| Formula | Space group | System | Method | Remark | Result |
|---|---|---|---|---|---|
| NaLiSnF$_6$ | P312 | - | r²SCAN | - | density 4.025 g/cm³; mean distance to the nearest neighbour 2.017 Å; lattice constant a 5.176 Å; lattice constant c 4.670 Å; mean distance from the Sn site to its 6 nearest neighbours 1.980 Å |
| NiZrF$_6$ | Fm$\bar{3}$m | biaxial ε$_∥$ = +0.75%, (001) plane | HSE | - | density 3.354 g/cm³; mean distance to the nearest neighbour 2.006 Å; shortest distance from Zr to its first shell of neighbours 2.006 Å; longest distance from Zr to its first shell of neighbours 2.013 Å; strain normal to the (001) plane -0.209 % |
| Nb2VMo | F-43m | - | r²SCAN | - | density 8.565 g/cm³; mean distance to the nearest neighbour 2.757 Å; lattice constant a 6.366 Å; mean distance from the V site to its 8 nearest neighbours 2.757 Å |
| ReMo$_3$Se$_8$ | P$\bar{6}$m2 | - | r2SCAN+D3(BJ) | - | density 7.494 g/cm³; mean distance to the nearest neighbour 2.521 Å; lattice constant a 3.312 Å; lattice constant c 25.80 Å; mean distance from the Re site to its 6 nearest neighbours 2.502 Å |
| Co$_3$NiGa$_4$Ge$_4$ | I$\bar{4}$2m | - | r²SCAN | not the ground state | density 7.794 g/cm³; mean distance to the nearest neighbour 2.457 Å; lattice constant a 5.602 Å; lattice constant c 10.93 Å; mean distance from Co to its 12 nearest neighbours 2.583 Å; mean distance from Ni to its 12 nearest neighbours 2.599 Å |
| MoCu$_4$Al | Cmmm | - | r²SCAN | - | density 8.211 g/cm³; mean distance to the nearest neighbour 2.544 Å; lattice constant a 3.701 Å; lattice constant b 11.09 Å; lattice constant c 3.715 Å; mean distance from the Mo site to its 10 nearest neighbours 2.648 Å |
| Pb$_2$ZnS$_3$ | Cmcm | - | HSE | - | density 6.711 g/cm³; mean distance to the nearest neighbour 2.529 Å; lattice constant a 5.859 Å; lattice constant b 16.55 Å; lattice constant c 5.880 Å; mean distance from the Zn site to its 6 nearest neighbours 2.735 Å |
| ordered Ti$_5$Al$_{0.5}$Ga$_{0.5}$ | C2/m | - | r²SCAN | - | density 4.767 g/cm³; mean distance to the nearest neighbour 2.852 Å; lattice constant a 8.106 Å; lattice constant b 8.067 Å; lattice constant c 6.457 Å; β of the conventional cell 108.3 ° |
| Ba$_2$LuSbO$_6$ | Fm$\bar{3}$m | - | r²SCAN | - | density 7.574 g/cm³; mean distance to the nearest neighbour 2.206 Å; lattice constant a 8.365 Å; mean distance from the Sb site to its 6 nearest neighbours 1.993 Å |
| RbKAuP | P2$_1$/m | - | r²SCAN | - | density 4.932 g/cm³; mean distance to the nearest neighbour 2.892 Å; lattice constant a 6.159 Å; lattice constant b 6.302 Å; lattice constant c 6.389 Å; β of the conventional cell 106.8 ° |
| Ca$_2$MgVO$_4$ | Cmmm | - | HSE | not the ground state | density 3.851 g/cm³; mean distance to the nearest neighbour 2.257 Å; lattice constant a 6.447 Å; lattice constant b 9.073 Å; lattice constant c 3.235 Å; mean distance from Mg to its 6 nearest neighbours 2.262 Å |
| TiAgAl$_6$ | P4/mmm | - | r²SCAN | - | density 4.119 g/cm³; mean distance to the nearest neighbour 2.805 Å; lattice constant a 3.966 Å; lattice constant c 8.140 Å; mean distance from the Ag site to its 12 nearest neighbours 2.846 Å |
| LuSi$_2$NbO$_8$ | I$\bar{4}$ | - | r²SCAN | - | density 6.391 g/cm³; mean distance to the nearest neighbour 1.729 Å; lattice constant a 4.713 Å; lattice constant c 10.58 Å; mean distance from the Lu site to its 8 nearest neighbours 2.275 Å |
| CsSrGaCl6 | P312 | - | r²SCAN | - | density 2.625 g/cm³; mean distance to the nearest neighbour 2.567 Å; lattice constant a 7.004 Å; lattice constant c 7.488 Å; mean distance from the Sr site to its 6 nearest neighbours 2.887 Å |
| Hf$_2$NbN$_2$ | R$\bar{3}$m | - | r²SCAN | - | density 11.78 g/cm³; mean distance to the nearest neighbour 2.230 Å; lattice constant a 3.194 Å; lattice constant c 22.89 Å; mean distance from the Nb site to its 6 nearest neighbours 2.244 Å |
| KSe | P6$_3$/mmc | - | r²SCAN | - | density 2.875 g/cm³; mean distance to the nearest neighbour 2.894 Å; lattice constant a 5.259 Å; lattice constant c 11.39 Å; mean distance from Se to its nearest neighbour 2.428 Å |